Simulation summary

W2Nb2GeSi7 (P4mm) by r2SCAN → electrical resistivity at 300 K 17 μΩ·cm
monoclinic Ti3WAl4 (#12) by r2SCAN → electrical resistivity at 300 K 23 μΩ·cm
monoclinic MgAuZn (#6) by PBEsol → electrical resistivity at 300 K 8 μΩ·cm
cubic MgScPtCu (#216) by r2SCAN → electrical resistivity at 300 K 13 μΩ·cm
tetragonal LaY2ZrO (#123) by PBEsol → electrical resistivity at 300 K 45 μΩ·cm
IrNiCuAl (F-43m) by r2SCAN → electrical resistivity at 300 K 7 μΩ·cm
tetragonal Ti3Al (#139), on the lattice of Ti3In by r2SCAN → electrical resistivity at 300 K 55 μΩ·cm; vs observed: unstrained Ti3Al (P63/mmc): resistivity = 210 μΩ cm
hexagonal SrPtAl (#189), on the lattice of CaPtAl by PBEsol → electrical resistivity at 300 K 46 μΩ·cm